DFT results

## Na6Ge2S7 (C2/c), p-type conduction
r²SCAN with spin–orbit coupling results
remark: The holes are so heavy that they may hop rather than move in bands, which the calculation assumes
thermopower at 900 K for a doping level of 1e+18 cm⁻³: 818 μV/K
thermopower at 900 K for a doping level of 1e+19 cm⁻³: 620 μV/K
thermopower at 900 K for a doping level of 1e+20 cm⁻³: 422 μV/K
thermopower at 900 K for a doping level of 1e+21 cm⁻³: 225 μV/K

## rock-salt LaP (Fm-3m), conduction electrons
HSE06 with spin–orbit coupling results
thermopower at 900 K for a doping level of 1e+18 cm⁻³: -62 μV/K
thermopower at 900 K for a doping level of 1e+19 cm⁻³: -84 μV/K
thermopower at 900 K for a doping level of 1e+20 cm⁻³: -143 μV/K

## NaLi2AsO4 (Pmn21), conduction electrons
HSE06 with spin–orbit coupling results
thermopower at 900 K for a doping level of 1e+18 cm⁻³: -552 μV/K
thermopower at 900 K for a doping level of 1e+19 cm⁻³: -355 μV/K
thermopower at 900 K for a doping level of 1e+20 cm⁻³: -170 μV/K

## ErAgSi (P-62m), p-type conduction
r²SCAN with spin–orbit coupling results
remark: The undoped crystal's own electrons and holes change the coefficient by 10 μV/K or more up to 10²¹ per cm³ at 300 K, up to 10²¹ at 600 K and up to 10²¹ at 900 K, and the second set's often at heavier doping and lower temperature too. Those values, of which some even have their sign reversed, hang on the overlap, and on giving electrons and holes the same relaxation time. r2SCAN can close a real gap. In the DFT code and without spin-orbit coupling, HSE06 gives these bands no gap
thermopower at 900 K for a doping level of 1e+18 cm⁻³: -7 μV/K
thermopower at 900 K for a doping level of 1e+19 cm⁻³: -6 μV/K
thermopower at 900 K for a doping level of 1e+20 cm⁻³: -1 μV/K
thermopower at 900 K for a doping level of 1e+21 cm⁻³: 50 μV/K

## KZn2(BO3)Cl2 (R32), electrons
r²SCAN with spin–orbit coupling results
thermopower at 900 K for a doping level of 1e+18 cm⁻³: -549 μV/K
thermopower at 900 K for a doping level of 1e+19 cm⁻³: -352 μV/K
thermopower at 900 K for a doping level of 1e+20 cm⁻³: -168 μV/K

## LaTa3O9 (C2/m), conduction electrons
r²SCAN with spin–orbit coupling results
thermopower at 900 K for a doping level of 1e+18 cm⁻³: -651 μV/K
thermopower at 900 K for a doping level of 1e+19 cm⁻³: -453 μV/K
thermopower at 900 K for a doping level of 1e+20 cm⁻³: -257 μV/K
thermopower at 900 K for a doping level of 1e+21 cm⁻³: -85 μV/K

## Ho2O2(SO4) (C2/c), holes
r²SCAN with spin–orbit coupling results
thermopower at 900 K for a doping level of 1e+18 cm⁻³: 850 μV/K
thermopower at 900 K for a doping level of 1e+19 cm⁻³: 652 μV/K
thermopower at 900 K for a doping level of 1e+20 cm⁻³: 453 μV/K
thermopower at 900 K for a doping level of 1e+21 cm⁻³: 253 μV/K

## BaGa2Se2S2 (Cccm), p-type conduction
HSE06 with spin–orbit coupling results
thermopower at 900 K for a doping level of 1e+18 cm⁻³: 668 μV/K
thermopower at 900 K for a doping level of 1e+19 cm⁻³: 470 μV/K
thermopower at 900 K for a doping level of 1e+20 cm⁻³: 276 μV/K
thermopower at 900 K for a doping level of 1e+21 cm⁻³: 108 μV/K